| Crystal | Space group | Case | Functional | Result |
|---|---|---|---|---|
| IrNi3B2 | C2/m | (100)-oriented surface, t_film = 11.3 Å | r2SCAN+rVV10 | surface energy 2.43 J/m² |
| In2GaAlAs4 | P3m1 | Mg_In (site 1 of 2), on 1 of 8 sublattice sites | DFT-HSE06 | computed widest gap near the Fermi level 0.716 eV; computed gap between filled and empty levels 0.000 eV |